Calculated properties

[r2SCAN meta-GGA] AgGaCr4S8 [F-43m], (110) surface, ending in S (out of CrS) over Cr (out of CrS), S, AgGaCr2S4, S and CrS: site-projected magnetic moment of the outermost Cr atoms = 2.71 μ_B
[r2SCAN meta-GGA] wurtzite gallium nitride, Mg-Cd pair (Mg_{Ga}–Cd_{Ga}): association energy ((Cd_{Ga}–Mg_{Ga})^{-1} formed from Cd_{Ga}^{0} + Mg_{Ga}^{-1}, positive means attraction) = 0.03 eV, association energy ((Cd_{Ga}–Mg_{Ga})^{-2} formed from Cd_{Ga}^{-1} + Mg_{Ga}^{-1}, positive means attraction) = -0.49 eV
[r²SCAN with HSE06 band edges] InLi4AsO6 [#5], N substituting for O (N_{O}), 4c site (0.22, 0.3, 0.73), most favorable growth conditions for this defect: defect formation energy at mid-gap = 2.89 eV
[r²SCAN with HSE06 band edges] AlBeLa3S7 [#173], Al on the Be site (Al_{Be}), under the most favorable growth conditions for the defect: defect formation energy at mid-gap = -0.97 eV
[r²SCAN+rVV10] PbxAg1−xTe (x = 0.933) [#225], random solid solution: volume = 33.4 Å³/atom
[r2SCAN meta-GGA] TmAl2 [Fd-3m], (110) surface, ending in half a plane of Al over TmAl: γ_surf = 1.49 J m-2
[r²SCAN with HSE06 band edges] Cu3PSe3S [#8], As substituting for Se (As_{Se}), Wyck. 2a, frac. coords. 0.16 0 0.76: ε(0/-1) − Ev = 0.15 eV, Ec − ε(0/-1) = 0.97 eV
[HSE06 hybrid DFT] (001) C8H16FeN4Na2O4S2 surface [#14], outermost layer 2 H (out of CH2), subsurface C (out of CH2), H, H, HN, H, H, CO, C, S, HO, N, C, Na2Fe, C, N, HO, S, C, CO, H, H, HN, H, H, CH2, CH2 and H, from the bulk band edges: E_vac − E_VBM = 5.88 eV